Calculations on the reaction cyclo[CH2CH2CH2CHCHCH]* → chd* + H* on Si-terminated C49-TiSi2(021) (axes a < c < b) (chd: 1,3-cyclohexadiene) with r2SCAN+rVV10//rev-vdW-DF2 (remark: not checked against measurements; the surface itself rearranges) yield a surface reaction energy ΔE, each adsorbate in its own cell of 0.13 eV.

With transition-state theory on optB88-vdW//r2SCAN+rVV10, we obtain for tricarbonyl(trimethylenemethane)ruthenium adsorbed on a full inhibitor layer of acetic acid (bound by AcOH + OH* → C2H3O2* + H2O; 4.1 per nm²), less one molecule per cell, on amorphous MoO$_3$, OH coverage 4.1 nm⁻² (native MoOx model) (lateral cell area: 1.46 nm²) (remark: not checked against measurements; a structure isn't fully relaxed; one patch of a glass that a learned potential made; the reference layer relaxed to a lower form; with estimated vibrations) a decadic logarithm of the molecular desorption rate constant in s⁻¹ at 150 °C of 10.4, a decadic logarithm of the molecular desorption rate constant in s⁻¹ at 250 °C of 11.8 and a decadic logarithm of the molecular desorption rate constant in s⁻¹ at 350 °C of 12.7.

Calculations on an N atom (in C2H6N; bonded to 2 C, and to Ga of the surface) of the adsorbed product of the step Ta(NMe2)5 → Ta(NMe2)4* + NMe2* on clean surface of InGaZnO$_4$ in the amorphous phase (coverage 0.86 × 10¹⁴ cm⁻²) with r2SCAN ΔSCF on r2SCAN+rVV10 geometries (remark: its lab check passed, but had no case like this; one small patch, and a learned potential made the glass; the product may have lower forms) yield an E$_B$(N 1s) (adsorbate-free surface E$_{vac}$ = 0, calibrated to one experimental line) of 403.96 eV.

With r2SCAN, we obtain for Ta at the Σ5 (310)[001] symmetric tilt grain boundary in fcc Rh (one solute atom per 0.91 nm²) (remark: this method missed its lab check) a minimum segregation energy over all sites, relative to a substitutional site in bulk Rh (negative if bound) of -0.23 eV.

With r2SCAN, we obtain for an O atom (bonded to 3 In and 1 Zn; 3.80 Å from the defect) at interstitial H (charge -1; as a hydroxyl; nearest metals Zn at 2.5 Å, In at 2.5 Å, In at 2.5 Å, In at 2.7 Å and Zn at 2.9 Å) in amorphous In-Ga-Zn oxide (In:Ga:Zn = 4:2:3) (remark: such values missed their lab check; a learned potential made the glass; it may ionize in a larger cell; metals trap two of the electrons, and in HSE06 such forms are almost never as stable as charge +1) a ¹⁷O QCC (C_Q) of 2.68 MHz and a η$_Q$ of 0.58.

With r2SCAN-D4//ωB97X-D3(BJ), we obtain for the production of SiH$_3$⁻ plus Ge(SiH$_3$)$_2$ by dissociative attachment of a free electron to vapor-phase Ge(SiH$_3$)$_3$ (remark: not checked against measurements) a reaction threshold energy from thermochemistry at 0 K of 1.16 eV.

With r2SCAN, we obtain for a single O$_2$ molecule in an interstitial position in amorphous 1:1 In-Ga oxide (charge -2, as a peroxide ion, with O bonded to Ga at 1.87 Å, and O bonded to Ga at 1.96 Å, In at 2.43 Å) (remark: a learned potential made the glass) an interatomic distance in the O–O bond of 1.473 Å, a largest harmonic vibrational wavenumber with only the defect atoms free to move of 908 cm^-1 and a mean q$_{Bader}$ of that O of -0.72 e.

With ωB97M-V//ωB97X-D3(BJ), we obtain for the IrH$_2$ + F⁻ channel of DEA to gaseous IrH$_2$F (remark: not checked against measurements) a reaction threshold energy from thermochemistry at 0 K of 0.73 eV.

Calculations on an O vacancy holding one H (charge 0; as H on metal; the missing O was bonded to 3 Ga; nearest metals Ga at 1.7 Å, Ga at 2.0 Å, Ga at 2.1 Å, Ga at 3.4 Å and Ga at 3.6 Å) in amorphous indium gallium zinc oxide with an atomic ratio of In:Ga:Zn = 1:3:2 with LAK on r2SCAN geometries (remark: not checked against measurements; a learned potential made the glass; this form is never the stable one in HSE06) yield an overall ESR hyperfine broadening from In, Ga and H nuclei (standard deviation σ) of 78.8 mT, a standard deviation of the full EPR spectrum due to In, Ga and H hyperfine splittings excluding the largest-contributing nucleus of 34.1 mT and a participation ratio P of the spin distribution (~170-atom cell, whole cell = 1) of 0.042.

Calculations on the reaction [CH3O]* + Ru(EtCp)2 → EtCp* + [CH3O]Ru(EtCp) (Ru(EtCp)2 = bis(ethylcyclopentadienyl)ruthenium) at a full inhibitor layer of trimethoxy(propyl)silane (bound by Si(nPr)(OMe)3 → SiC5H13O2* + CH3O*; 1.7 per nm²), less one molecule per cell, on clean TiN (100) facet (1.78 nm² surface unit cell, gas-phase pressure of 10 Pa) with transition-state theory on r2SCAN+rVV10 (remark: not checked against measurements; an unconfirmed saddle; its electronic state is in doubt; with estimated vibrations) yield a log10 of the net rate per site in s⁻¹ at 150 °C, ignoring competing reactions of -26.4, a log10 of the net rate per site in s⁻¹ at 250 °C, ignoring competing reactions of -20.8 and a log10 of the net rate per site in s⁻¹ at 350 °C, ignoring competing reactions of -17.0.

Calculations on an F atom (bonded to C of the surface) of reacted F2 (split into CH3F (with CH3 from the slab, with no bond to the surface) and F (on Si)) on CH$_3$-capped (101) facet of SiO$_2$ in the α-cristobalite phase with 4.9 Si–CH$_3$ bonds per nm² (coverage 0.61 × 10¹⁴ cm⁻²) with PBEsol ΔSCF on r2SCAN+rVV10 geometries (remark: not checked against measurements; other products may be lower) yield a ΔBE(F 1s) vs. F bonded to F in F$_2$(g) of -5.32 eV.

With PBEsol on r2SCAN+rVV10 geometries, we obtain for a vacancy of O at the head-to-tail 90° domain wall on (011) in polar orthorhombic (Pca21) HfO2 (a twin that exchanges b and c, by the operation (a,c,b), charge +2, defect at (0.25, 0.75, 0.75) of the non-polar parent's cell, 3-fold O site, one defect per 74 Å² of wall) (remark: not checked against measurements; the periodic cell distorts the wall's potential step; uncorrected for its images' field, which can attract the wall) an absolute energy difference between the two domains of 0.000 eV.

With r2SCAN, we obtain for V_O with 2 N substituting for 2 adjacent O, near the amorphous SiO$_2$/amorphous InGaZnO$_4$ interface (1.3 Å into the a-InGaZnO$_4$ from interface 1) (remark: one site in one model; shallow levels aren't counted; the defect moves or rebonds away from this site; a nearby site is lower; a lower state of another sort isn't counted; includes a wider rearrangement of the stack) a thermodynamically stable charge state with E$_F$ at the valence band maximum of amorphous InGaZnO$_4$ of 4 e and a stable charge q with the Fermi energy at the amorphous InGaZnO$_4$ conduction-band edge of 0.00 e.

With PBEsol, we obtain for the band of the N-H stretch of weakly hydrogen-bonded NH bonded to two Si (one mode per cell) at the reacting site after the step N-H* + SiMe3(NMe2) → N-SiMe3* + HNMe2 on 2×1-reconstructed (100) face of silicon with each row consisting of identically oriented NH$_2$–Si–Si–H dimers (lateral cell size 1.2 nm²) (remark: the product may have lower forms) a harmonic frequency ω of 3185 cm^-1.

Calculations on the Hf + Ir system (two neutral atoms in free space) (lowest-lying state found, unrestricted orbitals) with scalar-relativistic Hartree-Fock (remark: unlike r2SCAN's) yield an excess of α over β electrons at an interatomic distance of 0.6 Å of 3, an excess of α over β electrons at an interatomic distance of 1 Å of 3 and an excess of α over β electrons at an interatomic distance of 1.1 Å of 3.

Calculations on gaseous SiH2Br⁺ (singlet, cation of: bromosilyl radical) with ωB97X-D3(BJ) yield a q$_{Hirshfeld}$(Si) of 0.73 e, a Hirshfeld partial charge on each hydrogen atom of 0.03 e and a q$_{Hirshfeld}$(Br) of 0.21 e.

Calculations on the C54 TiSi2(001) / 7 atomic planes of N-terminated rock-salt TaN(111) / C54 TiSi2(001) junction (bottom → top, 3:7:3 in-plane cells, strain ε$_{max}$ = 0.4%, twist between close-packed rows θ$_{12}$ = 18° and θ$_{23}$ = 18°, a < b < c) with r2SCAN (remark: this method missed its lab check; an idealized interface; it has moments that may be an artifact) yield a work of adhesion between TaN and upper TiSi$_2$ of 1.36 J/m².

Calculations on a Ge dangling bond (backed by three Ge) near the interface of GeO2 on Ge(001) (0.9 Å into the Ge from interface 1, total charge +1, reaction: Ge-H + H on an anion → bare Ge + H2) with HISS (remark: one path at one site in one model; not checked against measurements) yield an E$_{IS}$ − [E(DB⁰) + E(H$_2$, gas) + E(h⁺ at Ge VBM)] of -1.14 eV and a final-state energy minus the summed energies of the lone neutral dangling bond, gas-phase H$_2$ and a hole at the Ge valence band edge of 0.31 eV.

With r2SCAN, we obtain for one B atom captured by the Ti monovacancy in TiC (Fm$\bar{3}$m, cubic) (B adjacent to 4 C, with C of the host shifted off the regular lattice sites) (remark: not checked against measurements; the lone vacancy reconstructs, with host C displaced off the lattice sites) a vacancy trapping energy of interstitial boron neglecting zero-point energy (positive when trapping is favorable) of 3.07 eV and an interstitial B–vacancy binding energy including zero-point energy (positive = attractive) of 3.08 eV.

Calculations on SiH(NMe2)3 adsorbed on a free monolayer of MoS2, with one top S in 16 missing (undissociated, 0.72 molecules/nm²) with rev-vdW-DF2//r2SCAN+rVV10 (remark: not checked against measurements; the gap nearly closes, so it's sensitive to the cell and method) yield an adsorption energy (negative if bound) of -0.66 eV.

Calculations on the reaction Al(CH3)3I* → Al(CH3)3* + I* on Mo(111) with rev-vdW-DF2 (remark: this method puts whole depositions too far uphill) yield a surface reaction energy ΔE, each adsorbate in its own cell of -2.16 eV.

Calculations on an O atom (neighbours Ga at 1.89 Å (which has 3 O), Ga at 1.92 Å (4 O), Ga at 1.92 Å (4 O); 2.55 Å from the defect) at an O vacancy (charge +1; the missing O was bonded to 2 Ga and 1 Zn; nearest metals Ga at 1.4 Å, Ga at 1.8 Å, Zn at 2.6 Å, Ga at 3.5 Å and Zn at 3.6 Å) in amorphous Ga-Zn oxide (Ga:Zn = 2:1) with HSE06 on r2SCAN geometries (remark: a learned potential made the glass; this form is never the stable one in HSE06) yield a s-channel spin population in the atom's projector augmented-wave sphere of 0.006 electrons and a spin-up minus spin-down p occupancy of the atom's PAW sphere of 0.057 electrons.

Calculations on cation-deficient wurtzite AlN with 2.08% of cation sites vacant to compensate Hf on 6.25% of cation sites (no applied stress, one SQS realization with cell contents Al$_{44}$Hf$_3$N$_{48}$) with r2SCAN+rVV10 yield an effective number of nearest neighbors of Al of 4.0, an average bond length l$_{av}$ of Al of 1.892 Å, an effective number of nearest neighbors of Hf of 4.2, an average bond length l$_{av}$ of Hf of 2.047 Å, an effective number of nearest neighbors of N of 3.9 and an average bond length l$_{av}$ of N of 1.898 Å.

With HSE06, we obtain for an O atom (bonded to 2 Si at 1.64 Å with an angle of 143°; 5.1 Å into the amorphous SiO2 from the interface) in a stack of monoclinic-phase (001) ZrO$_2$ on top of a-SiO$_2$ (remark: one small model of the interface) a ground-state intrinsic atomic orbital charge q$_{IAO}$ of O of -0.91 e.